First-principles data

Q: What does strained cells' levels (r2SCAN, without spin-orbit coupling) give for 2H-BaNiO3 [P63/mmc] (temperature: 600, bands: hse06, carriers: electrons, doping: 19)?
A: The electrons' deformation potential is 1.5 eV.

Task: estimate the strained cells' levels (r2SCAN, without spin-orbit coupling) result for Cu₄TiSe₄ [R3m] (temperature: 900, bands: hse06, carriers: electrons, doping: 19).
Answer: electrons' deformation potential 1.7 eV

Q: What does strained cells' levels (r2SCAN, without spin-orbit coupling) give for TlInSe2 [R3m] (temperature: 300, bands: hse06, carriers: electrons, doping: 19)?
A: The electrons' deformation potential is 0.7 eV.

Q: What does strained cells' levels (r2SCAN, without spin-orbit coupling) give for Cu₃TaTe₄ [P-43m] (temperature: 900, bands: hse06, carriers: electrons, doping: 19)?
A: The electrons' deformation potential is 2.1 eV.

Q: What does strained cells' levels (r2SCAN, without spin-orbit coupling) give for Ag₂PdO₃ [Cm] (temperature: 900, bands: hse06, carriers: electrons, doping: 19)?
A: The electrons' deformation potential is 3.6 eV.

Q: What does strained cells' levels (r2SCAN, without spin-orbit coupling) give for Sr₄PtBi₂ [I-42d] (temperature: 900, bands: hse06, carriers: electrons, doping: 19)?
A: The electrons' deformation potential is 1.9 eV.

Q: What does strained cells' levels (r2SCAN, without spin-orbit coupling) give for Mg₃Sb₂ [I-42d] (temperature: 300, bands: hse06, carriers: electrons, doping: 19)?
A: The electrons' deformation potential is 2.3 eV.

Q: What does strained cells' levels (r2SCAN, without spin-orbit coupling) give for GeSb₂Te [R3m] (temperature: 600, bands: hse06, carriers: electrons, doping: 19)?
A: The electrons' deformation potential is 2.9 eV.

Q: What does strained cells' levels (r2SCAN, without spin-orbit coupling) give for CdGaSbS [Pmn21] (temperature: 900, bands: hse06, carriers: electrons, doping: 19)?
A: The electrons' deformation potential is 6.1 eV.

Q: What does strained cells' levels (r2SCAN, without spin-orbit coupling) give for Si₂Te₃ [P6₁22]?
A: The electrons' deformation potential is 2.3 eV.

Task: estimate the strained cells' levels (r2SCAN, without spin-orbit coupling) result for LuCuZnAsP [P3m1] (temperature: 900, bands: hse06, carriers: electrons, doping: 19).
Answer: electrons' deformation potential 1.6 eV

Task: estimate the strained cells' levels (r2SCAN, without spin-orbit coupling) result for CuAsTeSe [Pnma] (temperature: 600, bands: hse06, carriers: electrons, doping: 19).
Answer: electrons' deformation potential 3.8 eV